compound & space group & system & theory & remark & surface energy [J/m²] \\
\hline
VPd2Cu & P4/mmm & (110) surface, 3.8 Å film & SevenNet-0 (machine-learned potential) & - & 1.57 \\
Li3AlGa2O6 & Cm & (010) surface, 9.2 Å film & DFT (LDA) & doubtful: it includes the strain energy of another functional's geometry & 1.08 \\
BaAg2SnS2Se2 & C2 & (100) surface, 12.3 Å film & DFT (r2SCAN) & - & 0.30 \\
double perovskite Sr2LuBiO6(010) slab & - & 8.9 Å thick film & MACE-MPA-0 (machine-learned potential) & - & 1.03 \\
Sr4GaBi(110) slab & C2/c, No. 15 & 15.1 Å thick film & PET-MAD-S 1.6 (machine-learned potential) & doubtful: a label or description may not fit the structure that was computed & 0.38 \\
Sr2CoReO6(010) slab & P21/c, No. 14 & 11.0 Å thick film & DFT (r2SCAN) & not the ground state; doubtful & 1.29 \\
HfMn2P2 & I4/mmm & (100) surface, 5.7 Å film & DFT (LDA) & doubtful & 2.92 \\
BaNiGe(001) slab & Cmce, No. 64 & 15.4 Å thick film & r2SCAN+rVV10 & - & 1.26 \\
Ti6In2N(10-10) slab & P-3m1, No. 164 & 10.2 Å thick film & hybrid DFT (HSE06) & doubtful: it includes the strain energy of another functional's geometry & 1.73 \\
ScIn3S6 & P21/m & (010) surface, 5.7 Å film & vdW-DF2 & doubtful: it includes the strain energy of another functional's geometry & 0.28 \\
Fe3CoNi3(11-20) slab & R3m, No. 160 & 6.2 Å thick film & MEAM (force field) & - & 2.15 \\
PuOF (plutonium oxyfluoride) & P4/nmm, No. 129 & (100) slab, 9.8 Å thick film & DFT (r2SCAN) & doubtful: it includes the strain energy of another functional's geometry & 0.75 \\